Simulation summary

[PBEsol on HSE06 geometries] baddeleyite-type HfO2, niobium–zirconium complex (Nb(Hf)–Zr(Hf)), charge 0, spin 1/2, about C1 symmetry, nucleus: Hf with 7 O at 2.05 to 2.25 Å, 3.45 Å from the atom with the most spin (remark: hardly checked against measurements for such a metal; the isotropic part lacks core polarization): isotropic hyperfine coupling constant of ¹⁷⁷Hf = 11.6 MHz, ¹⁷⁷Hf dipolar HFC A_dip (A∥ = A_iso + 2A_dip) = -0.21 MHz